r²SCAN with HSE06 band edges gives C on O's site in MgTeO4 in P2/c (site 4g at 0.28 0.4 0.07) an emission width at 300 K (hole capture at charge 0) of 0.59 eV.
r²SCAN+U predicts that Ni3 O8 Zn2(10-10) surface in P6_3mc (terminated by 2 O over Zn2NiO) has an outer atoms move out from slab middle (O) of 0.01 Å.